Simulation summary

When V3(BO3)2 in Pnnm is calculated with r2SCAN+U, the bulk elastic modulus is 148 GPa. We ran r2SCAN+rVV10 on Sr3SnSe2S2 in Cm and found that its bulk elastic modulus is 44 GPa. When LiPdH3 in Pm-3m is calculated with r²SCAN, the bulk elastic modulus is 93 GPa. We ran r²SCAN on Zr2NbSe in P4/nmm and found that its bulk elastic modulus is 60 GPa. We ran r²SCAN on In2AlN3 in Cmc21 and found that its bulk elastic modulus is 162 GPa. We ran r²SCAN on ScMg8N2 in P-3m1 and found that its bulk elastic modulus is 59 GPa. When MnP-type tungsten phosphide is calculated with r²SCAN, the bulk elastic modulus is 230 GPa. We ran r2SCAN+rVV10 on K2MgTe2 in Ibam and found that its bulk elastic modulus is 19 GPa. When AgZnGeTe3 in P21/c is calculated with r²SCAN, the bulk elastic modulus is 26 GPa. When Zr3SiC2 in P63/mmc is calculated with r²SCAN, the bulk elastic modulus is 175 GPa. When orthorhombic beryllium silicon nitride is calculated with r²SCAN, the bulk elastic modulus is 236 GPa. When sodium ditungstate in P21 is calculated with r²SCAN, the bulk elastic modulus is 68 GPa.